r2SCAN+rVV10 run on bare Cu(111), inhibitor layer of tris(dimethylamino)(methyl)silane (bound by SiMe(NMe2)3 → SiC7H20N3* + ½ H2), 1.48 nm² cell, 0.7 molecules per nm² (remark: this layer may not form) finished: electron work function = 3.60 eV
transition-state theory on r2SCAN+rVV10 (no better than guessing on published processes) run on chlorine-terminated silicon (100) (2×1, one chlorine per dimer atom) compared to amorphous SiO2 with 4.1 OH groups per square nanometer, initial uptake of SnCl4 with no inhibitor, precursor supplied at 10 Pa (remark: this method missed its lab check on sticking probabilities; first steps on ideal surfaces, not a film's selectivity; one patch of a glass that a learned potential made; the limits are for a further step that takes 1 s or no time; the slab has a lower form; this approach missed its lab check on selectivity; uptake on Cl-terminated Si may be too low; uptake on SiO2 may be too low) finished: lower bound on log10 of the uptake rate on chlorine-terminated silicon relative to SiO2 at 250 °C = -25.7, lower bound on log10 of the uptake rate on chlorine-terminated silicon relative to SiO2 at 400 °C = -22.7, lower bound on log10 of the uptake rate on chlorine-terminated silicon relative to SiO2 at 550 °C = -20.7, upper-bound log10 relative uptake rate on Cl-passivated Si with respect to SiO2 at 250 °C = -19.2, upper-bound log10 relative uptake rate on Cl-passivated Si with respect to SiO2 at 400 °C = -14.7, upper-bound log10 relative uptake rate on Cl-passivated Si with respect to SiO2 at 550 °C = -11.8